We ran DFT-PBEsol on BCo₂LaP (I4mm, no. 107) and found that its D(E) averaged from about 0.4 eV below to about 0.4 eV above EF is 0.621 states/eV per atom.

When Lu substituting for Ta in TaMoN (P4/nmm) (1 in 8) is calculated with DFT-HSE06, the D(E) averaged from about 0.4 eV below to about 0.4 eV above EF is 0.192 states/eV per atom.

We ran optB88-vdW on CuP₂U (I4/mmm, no. 139) and found that its D(E) averaged from about 0.4 eV below to about 0.4 eV above EF is 1.331 states/eV per atom, its spin polarization near EF is 68.14 % and its largest single-site spin moment (m_max) is 1.867 μ_B.

We ran HSEsol on La substituting for Ba in BaAgSi (P213) (1 in 8) and found that its D(E) averaged from about 0.4 eV below to about 0.4 eV above EF is 0.386 states/eV per atom.

When Fe substituting for Ni in Ti3Ni2Si4 (C2/m) (1 in 8) is calculated with DFT (LDA), the D(E) averaged from about 0.4 eV below to about 0.4 eV above EF is 0.587 states/eV per atom.

We ran DFT-PBEsol on a neutral Ru-on-Zn antisite in RuCu3Zn4 (P4/mmm) (32-atom cell) and found that its D(E) averaged from about 0.4 eV below to about 0.4 eV above EF is 0.419 states/eV per atom.

We ran DFT-r2SCAN on MoNi₃Pt₄ (C2/m, no. 12) and found that its D(E) averaged from about 0.4 eV below to about 0.4 eV above EF is 1.062 states/eV per atom and its largest single-site spin moment (m_max) is 0.968 μ_B.

We ran r²SCAN+rVV10 on neutral antisite Cu on the Ni sublattice (site 2 of 2) in Al₄CuNi₂Pt (Pmmm, no. 47) (32-atom cell) and found that its D(E) averaged from about 0.4 eV below to about 0.4 eV above EF is 0.288 states/eV per atom.

When Pt4Au3 (R-3m) is calculated with WC, the D(E) averaged from about 0.4 eV below to about 0.4 eV above EF is 0.992 states/eV per atom.

When GeMn₃Sc₂ (P6₃/mmc, no. 194) is calculated with DFT-HSE06, the D(E) averaged from about 0.4 eV below to about 0.4 eV above EF is 0.482 states/eV per atom.

When a substitutional Te impurity at the Se site (next to 4 Rh) in AgRh₅Se₈ (F4̄3m, no. 216) (12.5% Te) is calculated with LAK, the D(E) averaged from about 0.4 eV below to about 0.4 eV above EF is 0.481 states/eV per atom.

When a neutral Pt vacancy (next to 2 Ag, 8 Pt and 2 Zr) in ZrPt6Ag (P4/mmm) (32-atom cell) is calculated with DFT-PBEsol, the D(E) averaged from about 0.4 eV below to about 0.4 eV above EF is 0.755 states/eV per atom.